## isolated neutral Mg–Si diatomic system, lowest-energy state found, zero impact parameter, as a function of c.m. collision energy
scalar-relativistic LDA results
remark: not checked against measurements
r_min(E = 1000 eV): 0.365 angstrom
r_min(E = 3000 eV): 0.2247 angstrom

## isolated neutral He–Rh diatomic system, lowest-energy state found, zero impact parameter, as a function of c.m. collision energy
scalar-relativistic PBE0 results
remark: not checked against measurements
r_min(E = 1000 eV): 0.270 angstrom
r_min(E = 3000 eV): 0.1519 angstrom

## isolated neutral Zn–Tl diatomic system, lowest-energy state found, zero impact parameter, as a function of c.m. collision energy
scalar-relativistic ωB97M-V results
remark: not checked against measurements; lacks spin-orbit coupling, which matters here
r_min(E = 1 eV): 2.205 angstrom
r_min(E = 3 eV): 1.980 angstrom
r_min(E = 10 eV): 1.700 angstrom
r_min(E = 30 eV): 1.439 angstrom
r_min(E = 100 eV): 1.160 angstrom

## isolated neutral Mn–Rh diatomic system, lowest-energy state found, zero impact parameter, as a function of c.m. collision energy
scalar-relativistic Hartree-Fock results
remark: not checked against measurements
r_min(E = 3 eV): 1.945 angstrom
r_min(E = 10 eV): 1.607 angstrom
r_min(E = 30 eV): 1.309 angstrom
r_min(E = 100 eV): 1.027 angstrom
r_min(E = 300 eV): 0.806 angstrom
r_min(E = 1000 eV): 0.601 angstrom

## isolated neutral Na–Ar diatomic system, lowest-energy state found, zero impact parameter, as a function of c.m. collision energy
scalar-relativistic r2SCAN results
remark: not checked against measurements
r_min(E = 1 eV): 2.122 angstrom
r_min(E = 3 eV): 1.825 angstrom
r_min(E = 10 eV): 1.510 angstrom
r_min(E = 30 eV): 1.204 angstrom
r_min(E = 100 eV): 0.841 angstrom
r_min(E = 300 eV): 0.604 angstrom

## an isolated pair of neutral Ru and Os atoms, lowest electronic state found, head-on collision, by centre-of-mass energy
scalar-relativistic LDA results
remark: not checked against measurements; lacks spin-orbit coupling, which matters here
r_min(E = 1 eV): 1.621 angstrom
r_min(E = 3 eV): 1.584 angstrom
r_min(E = 10 eV): 1.496 angstrom
r_min(E = 30 eV): 1.358 angstrom
r_min(E = 100 eV): 1.156 angstrom

## isolated neutral C–P diatomic system, lowest-energy state found, zero impact parameter, as a function of c.m. collision energy
scalar-relativistic PBE0 results
remark: not checked against measurements
r_min(E = 1000 eV): 0.296 angstrom
r_min(E = 3000 eV): 0.1667 angstrom

## isolated neutral Sc–Y diatomic system, lowest-energy state found, zero impact parameter, as a function of c.m. collision energy
scalar-relativistic CCSD(T) results
remark: not checked against measurements
r_min(E = 1 eV): 2.067 angstrom
r_min(E = 3 eV): 1.875 angstrom
r_min(E = 10 eV): 1.631 angstrom
r_min(E = 30 eV): 1.364 angstrom
r_min(E = 100 eV): 1.066 angstrom
r_min(E = 300 eV): 0.815 angstrom

## isolated neutral H–Sc diatomic system, lowest-energy state found, zero impact parameter, as a function of c.m. collision energy
scalar-relativistic ωB97M-V results
remark: not checked against measurements
r_min(E = 1000 eV): 0.1379 angstrom
r_min(E = 3000 eV): 0.0658 angstrom

## isolated neutral Sn–Lu diatomic system, lowest-energy state found, zero impact parameter, as a function of c.m. collision energy
scalar-relativistic r2SCAN results
remark: not checked against measurements
r_min(E = 1000 eV): 0.731 angstrom
r_min(E = 3000 eV): 0.538 angstrom

## isolated neutral Ar–Ag diatomic system, lowest-energy state found, zero impact parameter, as a function of c.m. collision energy
scalar-relativistic CCSD(T) results
remark: not checked against measurements
r_min(E = 1000 eV): 0.578 angstrom
r_min(E = 3000 eV): 0.3925 angstrom

## an isolated pair of neutral Mn and Pb atoms, lowest electronic state found, head-on collision, by centre-of-mass energy
scalar-relativistic LDA results
remark: not checked against measurements
r_min(E = 300 eV): 0.892 angstrom
r_min(E = 1000 eV): 0.657 angstrom
r_min(E = 3000 eV): 0.4768 angstrom

## isolated neutral N–Al diatomic system, lowest-energy state found, zero impact parameter, as a function of c.m. collision energy
scalar-relativistic CCSD(T) results
remark: not checked against measurements
r_min(E = 1 eV): 1.359 angstrom
r_min(E = 3 eV): 1.287 angstrom
r_min(E = 10 eV): 1.145 angstrom
r_min(E = 30 eV): 0.949 angstrom
r_min(E = 100 eV): 0.675 angstrom
r_min(E = 300 eV): 0.4728 angstrom

## isolated neutral S–I diatomic system, lowest-energy state found, zero impact parameter, as a function of c.m. collision energy
scalar-relativistic Hartree-Fock results
remark: not checked against measurements
r_min(E = 1 eV): 1.968 angstrom
r_min(E = 3 eV): 1.851 angstrom
r_min(E = 10 eV): 1.654 angstrom
r_min(E = 30 eV): 1.424 angstrom
r_min(E = 100 eV): 1.123 angstrom
r_min(E = 300 eV): 0.837 angstrom

## isolated neutral Cu–Cs diatomic system, lowest-energy state found, zero impact parameter, as a function of c.m. collision energy
scalar-relativistic LDA results
remark: not checked against measurements
r_min(E = 1 eV): 1.924 angstrom
r_min(E = 3 eV): 1.806 angstrom
r_min(E = 10 eV): 1.599 angstrom
r_min(E = 30 eV): 1.366 angstrom
r_min(E = 100 eV): 1.098 angstrom
r_min(E = 300 eV): 0.874 angstrom

## isolated neutral Co–W diatomic system, lowest-energy state found, zero impact parameter, as a function of c.m. collision energy
scalar-relativistic ωB97M-V results
remark: not checked against measurements
r_min(E = 300 eV): 0.845 angstrom
r_min(E = 1000 eV): 0.642 angstrom
r_min(E = 3000 eV): 0.4669 angstrom

## isolated neutral Br–Tc diatomic system, lowest-energy state found, zero impact parameter, as a function of c.m. collision energy
scalar-relativistic r2SCAN results
remark: not checked against measurements; r2SCAN's free Tc atom has a configuration that isn't the lowest in CCSD(T)
r_min(E = 1 eV): 1.829 angstrom
r_min(E = 3 eV): 1.756 angstrom
r_min(E = 10 eV): 1.605 angstrom
r_min(E = 30 eV): 1.396 angstrom
r_min(E = 100 eV): 1.131 angstrom

## an isolated pair of neutral Kr and Cs atoms, lowest electronic state found, head-on collision, by centre-of-mass energy
scalar-relativistic r2SCAN results
remark: not checked against measurements
r_min(E = 1 eV): 2.773 angstrom
r_min(E = 3 eV): 2.432 angstrom
r_min(E = 10 eV): 2.040 angstrom
r_min(E = 30 eV): 1.671 angstrom
r_min(E = 100 eV): 1.279 angstrom
r_min(E = 300 eV): 0.965 angstrom

## isolated neutral Cs–Ir diatomic system, lowest-energy state found, zero impact parameter, as a function of c.m. collision energy
scalar-relativistic LDA results
remark: not checked against measurements
r_min(E = 300 eV): 1.020 angstrom
r_min(E = 1000 eV): 0.768 angstrom
r_min(E = 3000 eV): 0.566 angstrom

## an isolated pair of neutral Si and Kr atoms, lowest electronic state found, head-on collision, by centre-of-mass energy
scalar-relativistic ωB97M-V results
remark: not checked against measurements
r_min(E = 1 eV): 2.206 angstrom
r_min(E = 3 eV): 1.930 angstrom
r_min(E = 10 eV): 1.617 angstrom
r_min(E = 30 eV): 1.335 angstrom
r_min(E = 100 eV): 1.017 angstrom
r_min(E = 300 eV): 0.736 angstrom

## isolated neutral Ge–Ba diatomic system, lowest-energy state found, zero impact parameter, as a function of c.m. collision energy
scalar-relativistic ωB97M-V results
remark: not checked against measurements
r_min(E = 1 eV): 2.162 angstrom
r_min(E = 3 eV): 2.005 angstrom
r_min(E = 10 eV): 1.758 angstrom
r_min(E = 30 eV): 1.492 angstrom
r_min(E = 100 eV): 1.181 angstrom
r_min(E = 300 eV): 0.912 angstrom

## isolated neutral Ti–Ge diatomic system, lowest-energy state found, zero impact parameter, as a function of c.m. collision energy
scalar-relativistic Hartree-Fock results
remark: not checked against measurements
r_min(E = 1000 eV): 0.531 angstrom
r_min(E = 3000 eV): 0.3694 angstrom

## isolated neutral Si–Ca diatomic system, lowest-energy state found, zero impact parameter, as a function of c.m. collision energy
scalar-relativistic r2SCAN results
remark: not checked against measurements
r_min(E = 1 eV): 1.968 angstrom
r_min(E = 3 eV): 1.780 angstrom
r_min(E = 10 eV): 1.486 angstrom
r_min(E = 30 eV): 1.223 angstrom
r_min(E = 100 eV): 0.948 angstrom
r_min(E = 300 eV): 0.665 angstrom

## isolated neutral Cd–Te diatomic system, lowest-energy state found, zero impact parameter, as a function of c.m. collision energy
scalar-relativistic CCSD(T) results
remark: not checked against measurements; less sure, as one determinant describes the pair poorly
r_min(E = 300 eV): 0.992 angstrom
r_min(E = 1000 eV): 0.728 angstrom